DFT results

compound & space group & case & method & calculated band gap [eV] \\
\hline
rhombohedral ordered Cd0.25Zn0.75Se0.75Te0.25 & No. 160 & - & evGW0@r2SCAN & 1.83 \\
Be2Hg2STe3 & Pmm2 & -3% biaxial strain in the (001) plane & r2SCAN meta-GGA & 0.38 \\